Computed values

At the r²SCAN on r²SCAN+rVV10 geometries level, a surface N atom (bonded to H and Si, and to Mo of the adsorbate; donating an H bond to N; level with the adsorbate-free surface's top heavy atom) beside the adsorbed product of the step N-H* + Mo(NtBu)2(NMe2)2 → N-Mo(NtBu)2(NMe2)* + HNMe2 on β-Si3N4(0001) with 6.0 NH2 and 6.0 NH per nm² (coverage 0.67 per nm²) (remark: the product may have lower forms) shows a ground-state q_Bader(N) of -1.70 e and a Bader charge on core-ionised N, counting the hole's positive charge of -1.45 e.